Relaxed structures from a DFT study of Cd on Al's site in YAl3N4 (Cm)

They can include metastable forms and reference structures, such as a clean host or a free molecule. Learned potentials proposed many of the starting structures, and made any amorphous part.

A periodic cell (Al26CdN36Y9, charge +1, net moment 2 μB), relaxed in HSE06 with forces of up to 0.27 eV/Å left:
72
Lattice="0 -9.8123 0 9.1326 0 5.0285 -8.6343 -4.9061 5.0669" pbc="T T T"
Y 0.016 -9.816 0.028
N 0.125 -4.911 1.279
N 0.143 -1.673 1.344
N 0.14 -8.154 1.353
Al 1.836 -4.91 2.042
Al 1.893 -8.128 2.064
Al 1.894 -1.692 2.059
Al -1.414 -8.075 2.343
Al -1.41 -1.747 2.337
Al -1.341 -4.91 2.422
N -1.337 -9.818 3.127
N 4.697 -8.177 3.4
N -1.241 -6.543 3.426
N 4.711 -4.912 3.426
N -1.238 -3.276 3.423
N 4.701 -1.646 3.397
N 1.482 -7.932 3.888
N 1.246 -4.909 3.899
N 1.484 -1.885 3.885
N -4.5 -9.815 4.001
N 7.204 -6.562 3.985
N -4.613 -6.526 3.958
N -4.612 -3.288 3.96
N 7.209 -3.256 3.987
Al 6.312 -8.182 4.429
Al 0.408 -6.512 4.425
Al 0.41 -3.305 4.426
Al 6.315 -1.636 4.428
Al -5.45 -11.444 4.481
Cd 0.531 -9.815 4.533
Al -5.445 -8.185 4.478
Al -5.521 -4.908 4.477
Al 6.316 -4.908 4.48
Y -2.527 -9.815 5.026
Y 3.161 -4.899 4.984
Y 3.271 -8.188 5.054
Y -2.698 -6.541 5.062
Y -2.696 -3.277 5.059
Y 3.277 -1.627 5.051
N -2.565 -11.424 6.381
N -2.566 -8.209 6.383
N 3.347 -6.518 6.351
N -2.561 -4.909 6.4
N 3.344 -3.289 6.353
N -5.804 -11.429 6.463
N 3.356 -9.805 6.5
N -5.803 -8.204 6.461
N 5.958 -8.154 6.454
N 0.094 -6.548 6.518
N -5.837 -4.909 6.509
N 6.023 -4.905 6.499
N 0.095 -3.269 6.518
N 5.96 -1.661 6.452
N 0.053 -9.816 6.804
Al 5.039 -6.502 7.118
Al -0.854 -4.908 7.15
Al 5.036 -3.31 7.118
Al -0.886 -11.467 7.196
Al 5.156 -9.814 7.176
Al -0.885 -8.165 7.196
Al -4.054 -11.431 7.483
Al -4.055 -8.204 7.484
Al 1.878 -6.523 7.471
Al -4.063 -4.91 7.479
Al 1.876 -3.294 7.475
Al 1.815 -9.824 7.567
N 2.076 -11.461 8.466
N 2.088 -8.177 8.451
N 1.986 -4.911 8.492
N -1.415 -4.908 9.027
Y 0.542 -11.466 10.048
Y 0.552 -8.176 10.042
